{"compound": "monoclinic intermetallic PtAgCu₂", "space_group": "P2/m, #10", "method": "r2SCAN meta-GGA", "intrinsic resistivity at 300 K [uOhm cm]": 3.9}
{"compound": "monoclinic Ag₂HgS₂Se₂Si", "space_group": "C2, #5", "method": "GGA-PBEsol", "G_H [GPa]": 15.47, "Young's modulus (Voigt–Reuss–Hill average) [GPa]": 42.24, "Poisson's ratio ν_H in the Hill approximation": 0.366, "speed of sound (longitudinal, polycrystalline) [km s⁻¹]": 3.498, "polycrystalline transverse sound velocity [km s⁻¹]": 1.610}